compound  space group  case  experiment  theory  remark  result
HfO2  Pca21  C on O's site next to Si on Hf's site, charge +1, at a 4-fold site of O, C1 symmetry, local vibrational mode: the 2nd highest of 4, mainly a stretch of O-Si  -  HSE06 at r²SCAN's lattice  its lab check passed, but had no case like this  harmonic frequency ω 891 cm^-1
SiO2  P41212  α-cristobalite structure, in tension along [001], other stresses relaxed  -  r2SCAN  past the first instability in r2SCAN  true stress at 16.2% tensile strain 8.94 GPa; true stress at 17.5% tensile strain 10.4 GPa; true stress at 20% tensile strain 13.5 GPa; true stress at 22.5% tensile strain 16.8 GPa; true stress at 25% tensile strain 20.5 GPa; true stress at 27.5% tensile strain 24.2 GPa
B diffusion along the Σ11 (332)[1-10] symmetric tilt grain boundary in bcc Mo  -  -  -  PBEsol  the same calculation in r2SCAN missed its lab check  boron interstitial migration energy in the [1-10] direction 2.21 eV; boron interstitial migration energy in the [11-3] direction 0.88 eV
a-In–Ga–Zn–O with cation ratio In:Ga:Zn = 5:1:3  -  O atom (bonded to 3 In and 1 Ga; 3.96 Å from the defect) at interstitial H (charge -1; as H on metal; nearest metals In at 1.8 Å, In at 1.9 Å, Zn at 2.7 Å, Zn at 3.4 Å and In at 3.4 Å)  -  r2SCAN  not checked against measurements; a learned potential made the glass; usually not the lowest form at this charge; includes a lasting rearrangement of the glass; without the cell's charged background, about 0.2 eV higher per unit of positive charge; with the core hole its sign may differ  initial-state chemical shift of the O 1s binding energy from its mean in the defect-free film -0.10 eV; initial-state O 1s core-level shift (CLS) from the same atom's binding energy in the pristine structure 0.21 eV
Si2N2O  -  recoiling O atom, single 15.7 eV recoil event, 200-atom sinoite supercell with a > b > c at 0 K, struck atom 2-fold coordinated by Si, momentum along [-0.15 1 0.99], at 64° to the direction of a bonded atom, initial line of flight passing 0.7 Å from the O atom 3.3 Å ahead  -  r²SCAN molecular dynamics  -  distance between the recoiling atom and its original site 2.45 fs into the recoil 0.34 Å; distance between the recoiling atom and its original site 4.09 fs into the recoil 0.55 Å; distance between the recoiling atom and its original site 5.74 fs into the recoil 0.77 Å; distance between the recoiling atom and its original site 8.3 fs into the recoil 1.09 Å; distance between the recoiling atom and its original site 12.88 fs into the recoil 1.58 Å; distance between the recoiling atom and its original site 18.48 fs into the recoil 2.02 Å
NbC  Fm-3m, no. 225  Ni_i diffusion  -  PBEsol on r²SCAN geometries  not checked against measurements; the ideal crystal is unstable in this method  migration barrier in all three dimensions 2.61 eV; solution energy at the highest saddle point, relative to bulk Ni 6.44 eV
gaseous C2F3Br  -  name: bromotrifluoroethylene  -  binary-encounter-Bethe (BEB) theory on G0W0 levels//ωB97X-D3(BJ)  this method missed its lab check  maximum total electron-impact ionization cross section 10.4 Å²
amorphous GaZnO_x (Ga/Zn = 1/2)  -  Ga atom (neighbours O at 1.82, 1.85 and 1.89 Å; H at 1.55 Å; nearest metal Zn at 2.97 Å; 1.55 Å from the defect) at an O vacancy holding two H (charge 0; as two H on metals; the missing O was bonded to 2 Ga and 1 Zn; nearest metals Zn at 1.7 Å, Ga at 2.3 Å, Ga at 2.3 Å, Zn at 3.4 Å and Ga at 3.4 Å)  -  HSE06 ΔSCF on r²SCAN geometries  not checked against measurements; a learned potential made the glass  XPS chemical shift ΔE_b of the Ga 2p level relative to its mean in the defect-free film 0.07 eV
CrSi2  P6222, no. 180  C40-structured  a = 4.42 Å (γ hP9)  PBEsol  -  cell parameter a 4.369 Å; cell length c 6.318 Å
the reaction BH2OC(CH3)(CHC(CH3)(O))* → acac* + BH2* on Rh(100)  -  acac: acetylacetonate  -  harmonic transition-state theory on r²SCAN+rVV10//rev-vdW-DF2  the same calculation in rev-vdW-DF2 missed its lab check on barriers; a lower, chelated state may have been missed; further bonds break past the saddle  log10 k_f(200 °C) in s⁻¹ 5.1; log10 k_f(300 °C) in s⁻¹ 6.5; log10 k_f(400 °C) in s⁻¹ 7.5
bixbyite In2O3  Ia-3, no. 206  vanadium incorporated on the indium sublattice, charge +1, spin 1/2, on the In site with 6 O at a mean 2.19 Å, about C2 symmetry, nucleus: In with 6 O at 2.11 to 2.38 Å, 3.39 Å from the atom with the most spin, mean of 2 alike  -  HSE06  -  NQCC of ¹¹⁵In -109 MHz; electric field gradient asymmetry parameter 0.48; spin-up minus spin-down electron count in the atom's Voronoi cell 0.001 electrons; site-projected net spin of s character (PAW sphere) 0.001 electrons
2H-WSe2  P63/mmc  O on Se's site next to a vacancy of W, 2H polytype, at the measured lattice, charge -1, Cs symmetry, local vibrational mode: the highest of 4  -  RPBE  the ground state's spin is unsure  harmonic frequency ω 581 cm^-1